DFT results

Compound & Case & Theory & Bilayer E_bind per unit area [J m⁻²] \\
\hline
VSe2H & 2D form, double layer, interlayer rotation 180°, Se at the H top site & DFT-LDA & 0.164 \\
GaAlSeS & sheet, two layers, turned 180°, Se over Se & rVV10 & 0.297 \\
Sb2S2Te & 2D form, double layer, interlayer rotation 180°, S–S eclipsed across the interface & rev-vdW-DF2 & 0.166 \\
PbAt2 & 2D form, bilayer, parallel stacking, At above subsurface At & rVV10 & 0.281 \\
zinc metastannate & 2D form, two monolayers stacked with a 180° twist, oxygen above deeper-lying oxygen & DFT-LDA & 0.446 \\
ZnPbSeTe & 2D form, bilayer, parallel stacking, Se over Zn & rVV10 & 0.320 \\
GaTeSiAs & 2D form, double layer, interlayer rotation 180°, Te at the As top site & PBEsol+D3(BJ) & 0.343 \\
Ge2SeTe & sheet, two layers, parallel, Se over Ge & DFT-LDA & 0.127 \\
boron monoselenide & 2D form, two monolayers stacked with a 180° twist, selenium over hollow sites & DFT-LDA & 0.105 \\
LaFI2 & 2D form, two monolayers in the same orientation, iodine above iodine & rev-vdW-DF2 & 0.133 \\
nickel dioxide & 2D form, double layer, interlayer rotation 180°, O–O eclipsed across the interface & r²SCAN+D3(BJ) & 0.217 \\